Calculated properties

Calculations on NiBa2Ge2O7 in P-421m with r2SCAN yield a ρ_calc of 5.016 g cm⁻³, a mean nearest-neighbour distance of 1.921 Å, a lattice constant a of 8.429 Å, a c lattice constant of 5.505 Å and a mean distance d_avg of the 4 nearest atoms from the Ni site of 1.945 Å. Calculations on CdCuAgY in F-43m with r2SCAN yield a ρ_calc of 7.917 g cm⁻³, a mean nearest-neighbour distance of 2.939 Å, a lattice constant a of 6.788 Å and a mean distance d_avg of the 8 nearest atoms from the Cd site of 2.939 Å. Calculations on V2MnCaK2O8 in P-3m1 with HSE06 yield a ρ_calc of 3.409 g cm⁻³, a mean nearest-neighbour distance of 1.899 Å, a lattice constant a of 5.652 Å, a c lattice constant of 7.095 Å and a mean distance d_avg of the 6 nearest atoms from the Ca site of 2.650 Å. Calculations on CrMgRbCsH6 in P3m1 (ferromagnetic (10-11) planes stacked antiferromagnetically) with r2SCAN yield a ρ_calc of 2.964 g cm⁻³ and a mean nearest-neighbour distance of 2.058 Å. Calculations on C16H22Br6F2As2Sn in P-1 with rVV10 yield a ρ_calc of 2.506 g cm⁻³, a mean nearest-neighbour distance of 1.396 Å, a lattice constant a of 7.693 Å, a b-axis lattice constant of 8.963 Å, a c lattice constant of 10.66 Å and a mean distance d_avg of the 2 nearest atoms from the As site of 1.512 Å. With r2SCAN+D3(BJ), we obtain for C6H8F4Hg2N2 in P-1 a ρ_calc of 4.494 g cm⁻³, a mean nearest-neighbour distance of 1.429 Å, a lattice constant a of 3.616 Å, a b-axis lattice constant of 7.190 Å, a c lattice constant of 8.509 Å and an average distance from the F site to its first coordination shell of 2.172 Å. Calculations on Ag2Mg2SrBa in Cmmm with r2SCAN yield a ρ_calc of 4.506 g cm⁻³, a mean nearest-neighbour distance of 3.083 Å, a lattice constant a of 6.593 Å, a b-axis lattice constant of 16.45 Å and a c lattice constant of 6.651 Å. Calculations on GeIBr in C2/m with r2SCAN+rVV10 yield a ρ_calc of 4.697 g cm⁻³, a mean nearest-neighbour distance of 2.759 Å, a lattice constant a of 13.73 Å, a b-axis lattice constant of 4.131 Å, a c lattice constant of 7.124 Å and a β (conventional cell) of 102.1 degrees. Calculations on BaW2O4 in I41/amd with r2SCAN yield a ρ_calc of 10.50 g cm⁻³, a mean nearest-neighbour distance of 2.204 Å, a lattice constant a of 5.547 Å, a c lattice constant of 11.70 Å and a mean distance d_avg of the 6 nearest atoms from the W site of 2.143 Å. Calculations on NaCl3 in R-3m (+1% strain applied along the [1-100] axis) with PBEsol yield a ρ_calc of 1.834 g cm⁻³, a mean nearest-neighbour distance of 2.411 Å, a shortest bond length from Cl to its first coordination sphere of 2.274 Å, a longest Cl bond length in the first coordination shell of 2.274 Å and a ⟨ε⊥⟩ of -0.350 %. Calculations on Mo2VSe4Te2 in P3m1 with r2SCAN+rVV10 yield a ρ_calc of 6.540 g cm⁻³, a mean nearest-neighbour distance of 2.588 Å, a lattice constant a of 3.396 Å, a c lattice constant of 20.69 Å and a mean distance d_avg of the 6 nearest atoms from the V site of 2.511 Å. With r2SCAN, we obtain for HfCu2Te3 in Imm2 a ρ_calc of 6.674 g cm⁻³, a mean nearest-neighbour distance of 2.613 Å, a lattice constant a of 4.357 Å, a b-axis lattice constant of 12.78 Å, a c lattice constant of 6.151 Å and a mean distance d_avg of the 4 nearest atoms from the Hf site of 2.752 Å. Calculations on PtBaTl2O4 in I-4m2 with r2SCAN yield a ρ_calc of 9.443 g cm⁻³, a mean nearest-neighbour distance of 2.255 Å, a lattice constant a of 6.406 Å, a c lattice constant of 6.901 Å and an average distance from the Tl site to its first coordination shell of 2.771 Å. With PBEsol, we obtain for Co2Ta in Fd-3m (biaxially strained by +1.5% in the (001) plane) a ρ_calc of 13.32 g cm⁻³, a mean nearest-neighbour distance of 2.478 Å, a shortest bond length from Co to its first coordination sphere of 2.351 Å, a longest Co bond length in the first coordination shell of 2.384 Å and an out-of-plane strain ε⊥ for the (001) orientation of -1.312 %. Experimentally, unstrained Co2Ta (α, MgZn2 type, P63/mmc) has a density of 12.73 g/cm³ (X-ray density, X-ray diffraction). Calculations on NiSiP2 in R3m with r2SCAN yield a ρ_calc of 3.697 g cm⁻³ and a mean nearest-neighbour distance of 2.206 Å. Calculations on MnFeSn in Pnma with PBEsol yield a ρ_calc of 8.764 g cm⁻³, a mean nearest-neighbour distance of 2.581 Å, a lattice constant a of 5.281 Å, a b-axis lattice constant of 4.161 Å, a c lattice constant of 7.916 Å and a mean distance d_avg of the 12 nearest atoms from the Sn site of 2.793 Å. With r2SCAN, we obtain for B2 InRh (biaxially strained by +1% in the (110) plane) a ρ_calc of 10.85 g cm⁻³, a mean nearest-neighbour distance of 2.768 Å, a shortest bond length from Rh to its first coordination sphere of 2.768 Å, a longest Rh bond length in the first coordination shell of 2.807 Å and an out-of-plane strain ε⊥ for the (110) orientation of -1.135 %. Calculations on WK2F6 in P-62m with PBEsol yield a ρ_calc of 5.162 g cm⁻³, a mean nearest-neighbour distance of 2.256 Å, a lattice constant a of 6.416 Å, a c lattice constant of 3.393 Å and a mean distance d_avg of the 9 nearest atoms from the W site of 2.149 Å. Calculations on hollandite TiO2 with r2SCAN yield a ρ_calc of 3.436 g cm⁻³, a mean nearest-neighbour distance of 1.897 Å, a lattice constant a of 10.20 Å, a c lattice constant of 2.967 Å and a mean distance d_avg of the 6 nearest atoms from the Ti site of 1.969 Å. In the lab, it shows a density of 3.46 g/cm³ (hollandite TiO2(H)) and a = 10.18, c = 2.97 Å (TiO2-H (hollandite)). Calculations on Co2PtFe2Mn in P4mm with PBEsol (remark: doubtful) yield a ρ_calc of 11.10 g cm⁻³, a mean nearest-neighbour distance of 2.463 Å, a lattice constant a of 2.752 Å, a c lattice constant of 9.473 Å and a mean distance d_avg of the 12 nearest atoms from the Co site of 2.538 Å. With PBEsol, we obtain for CaSr2NP in Imma a ρ_calc of 3.688 g cm⁻³, a mean nearest-neighbour distance of 2.550 Å, a lattice constant a of 7.065 Å, a b-axis lattice constant of 9.283 Å, a c lattice constant of 7.149 Å and a mean distance d_avg of the 11 nearest atoms from the P site of 3.409 Å. Calculations on BeCdMg3SeTe4 in Cm with PBEsol yield a ρ_calc of 4.411 g cm⁻³, a mean nearest-neighbour distance of 2.594 Å, a lattice constant a of 23.09 Å, a b-axis lattice constant of 4.319 Å, a c lattice constant of 6.136 Å and a β (conventional cell) of 105.3 degrees. With r2SCAN, we obtain for TaPt2Al2Ge in I4/mmm a ρ_calc of 12.66 g cm⁻³, a mean nearest-neighbour distance of 2.704 Å, a lattice constant a of 4.019 Å, a c lattice constant of 22.66 Å and a mean distance d_avg of the 8 nearest atoms from the Pt site of 2.707 Å. With r2SCAN, we obtain for ZrNb2Pb3O9 in P-3m1 a ρ_calc of 8.423 g cm⁻³, a mean nearest-neighbour distance of 2.189 Å, a lattice constant a of 5.795 Å, a c lattice constant of 7.067 Å and a mean distance d_avg of the 6 nearest atoms from the Zr site of 2.097 Å. Calculations on Cd2Mg3Se5 in I-4m2 with r2SCAN yield a ρ_calc of 4.214 g cm⁻³, a mean nearest-neighbour distance of 2.599 Å, a lattice constant a of 4.263 Å, a c lattice constant of 30.03 Å and a mean distance d_avg of the 4 nearest atoms from the Mg site of 2.580 Å. With r2SCAN, we obtain for SnGa2Pd3Sr3 in Ima2 a ρ_calc of 6.742 g cm⁻³, a mean nearest-neighbour distance of 2.898 Å, a lattice constant a of 8.736 Å, a b-axis lattice constant of 12.87 Å and a c lattice constant of 7.363 Å. Calculations on PdFeSe4 in P21/c with PBEsol yield a ρ_calc of 7.683 g cm⁻³, a mean nearest-neighbour distance of 2.373 Å, a lattice constant a of 5.930 Å, a b-axis lattice constant of 5.915 Å, a c lattice constant of 5.892 Å and a β (conventional cell) of 90.75 degrees. Calculations on Ag9Cr2Ti in P4/mmm with r2SCAN yield a ρ_calc of 8.982 g cm⁻³, a mean nearest-neighbour distance of 2.886 Å, a lattice constant a of 4.082 Å, a c lattice constant of 12.46 Å and a mean distance d_avg of the 12 nearest atoms from the Ag site of 2.903 Å. Calculations on ZrNH in P42/mmc with r2SCAN yield a ρ_calc of 5.571 g cm⁻³ and a mean nearest-neighbour distance of 2.178 Å. With r2SCAN, we obtain for HfSi6CGe6 in Cm a ρ_calc of 4.839 g cm⁻³, a mean nearest-neighbour distance of 2.275 Å, a lattice constant a of 16.41 Å, a b-axis lattice constant of 3.842 Å, a c lattice constant of 9.609 Å and a β (conventional cell) of 115.8 degrees. Calculations on Ba2BiNbO6 in R3 with r2SCAN+rVV10 yield a ρ_calc of 6.623 g cm⁻³, a mean nearest-neighbour distance of 2.158 Å, a lattice constant a of 5.980 Å, a c lattice constant of 16.33 Å and a mean distance d_avg of the 3 nearest atoms from the Ba site of 2.593 Å. With r2SCAN, we obtain for Mg2TaO3 in P-3m1 a ρ_calc of 7.920 g cm⁻³, a mean nearest-neighbour distance of 2.095 Å, a lattice constant a of 2.896 Å, a c lattice constant of 8.015 Å and a mean distance d_avg of the 6 nearest atoms from the Ta site of 2.318 Å.